Ca2Mg(BO3)2 (C2/m, monoclinic) was studied in r²SCAN, where its electrons per atom (filled shells, B 2p) equals 1.1, its band centre from the valence band top (filled shells, B 2p) equals -4.55 eV, its electrons per atom (filled shells, O 2p) equals 5.2 and its band centre from the valence band top (filled shells, O 2p) equals -2.77 eV. Ba2LaGaTe5 (P-1, triclinic) was studied in r2SCAN+rVV10, where its electrons per atom (filled shells, Ba 5p) equals 6.0, its band centre from the valence band top (filled shells, Ba 5p) equals -13.14 eV, its electrons per atom (filled shells, La 5d) equals 1.8, its electrons per atom (filled shells, La 4f) equals 0.2, its band centre from the valence band top (filled shells, La 4f) equals -1.02 eV and its electrons per atom (filled shells, Ga 4s) equals 1.1. CrMn2Zn (Fm-3m, cubic) was studied in r²SCAN, where its electrons per atom (filled shells, Cr 3d) equals 5.1, its band centre from the Fermi level (filled shells, Cr 3d) equals -2.60 eV, its electrons per atom (filled shells, Mn 3d) equals 5.7, its band centre from the Fermi level (filled shells, Mn 3d) equals -3.13 eV, its electrons per atom (filled shells, Zn 3d) equals 9.9 and its band centre from the Fermi level (filled shells, Zn 3d) equals -7.44 eV. Within r²SCAN, Ga3Sn5 (P4/mmm) is found to have an electrons per atom (filled shells, Sn 5p) of 2.2 and a band centre from the Fermi level (filled shells, Sn 5p) of -3.50 eV.